Computed values

We ran rev-vdW-DF2//r2SCAN+rVV10 on the reaction TiCl4 → TiCl3* + Cl* on amorphous HfO2 surface bearing 6.7 OH groups per nm² (lateral cell area: 1.19 nm²) (remark: r2SCAN+rVV10 missed its lab check on barriers; a lower path may exist; a proton moves first, over the path's highest saddle; includes a surface proton's move; one patch of a glass that a learned potential made; other bonds change too; the adsorbed molecule has a nearly broken bond) and found that its activation energy Ea referenced to the adsorbed state is 0.59 eV.
We ran ωB97X-D3(BJ) on gaseous CH2SiH3⁻ (singlet, anion of: silylmethyl radical) and found that its Hirshfeld fragment charge q(CH2) is -0.63 e and its Hirshfeld fragment charge q(SiH3) is -0.37 e.